Computed values

1. bare W(110) as against amorphous SiO2 with 4.1 × 10¹⁴ OH/cm², initial uptake of HfI4 after the inhibitor bis(dimethylamino)dimethylsilane (100 Pa; a full layer wherever it stays), precursor partial pressure 10 Pa: transition-state theory on rev-vdW-DF2//r2SCAN+rVV10 (no better than guessing on published processes) (remark: this method missed its lab check on sticking probabilities; first steps on ideal surfaces, not a film's selectivity; one patch of a glass that a learned potential made; the limits are for a further step that takes 1 s or no time; the reference surface relaxed to a lower form; the slab has a lower form; this approach missed its lab check on selectivity; uptake on SiO2 may be too high; uptake on W(110) is rough) lower bound on the uptake rate on W(110) relative to that on SiO2 at 150 °C, as log10 -7.4, lower bound on the uptake rate on W(110) relative to that on SiO2 at 250 °C, as log10 -5.8, upper limit of the common logarithm of the uptake rate on W(110) divided by that on SiO2, 150 °C -1.9, upper limit of the common logarithm of the uptake rate on W(110) divided by that on SiO2, 250 °C -1.4